First-principles data

When holes in BaMo2O4(PO4)2 [P21/c] is calculated with r²SCAN + spin-orbit coupling (remark: The holes are so heavy that they may hop rather than move in bands, which the calculation assumes), the Seebeck coefficient at 600 K (doping 1e+18 per cm³) is 818 μV/K, the Seebeck coefficient at 600 K (doping 1e+19 per cm³) is 619 μV/K, the Seebeck coefficient at 600 K (doping 1e+20 per cm³) is 421 μV/K and the Seebeck coefficient at 600 K (doping 1e+21 per cm³) is 221 μV/K.